Simulation summary

According to PBEsol on r²SCAN geometries, Be_i in amorphous Cu₅₀Ta₅₀ (initial guess: largest voids, structure relaxed, mean across sites) (remark: the same calculation in r2SCAN missed its lab check; a learned potential made the glass; single hops understate the barrier to diffusion) has a lowest hopping barrier (single jump) of 0.70 eV.
According to PBEsol on r²SCAN geometries, In_i in amorphous Cu₅₀Zr₅₀ (initial guess: largest voids, structure relaxed, mean across sites) (remark: the same calculation in r2SCAN missed its lab check; a learned potential made the glass; some hops don't start from their lowest state; some hops end in hardly any well; single hops understate the barrier to diffusion) has a lowest hopping barrier (single jump) of 0.73 eV.
At the RPBE on r²SCAN geometries level, Y_i in amorphous NbN (initial guess: largest voids, structure relaxed, mean across sites) (remark: the same calculation in r2SCAN missed its lab check; a learned potential made the glass; the glass settled further at some sites; other atoms move most in some hops; single hops understate the barrier to diffusion) shows a lowest hopping barrier (single jump) of 2.63 eV and a solution energy at the easiest hop's saddle against bulk Y of 1.75 eV.
At the r2SCAN level, Ga_i in amorphous Ru₅₀Ti₅₀ (initial guess: largest voids, structure relaxed, mean across sites) (remark: this method missed its lab check; a learned potential made the glass; single hops understate the barrier to diffusion) shows a lowest hopping barrier (single jump) of 1.20 eV.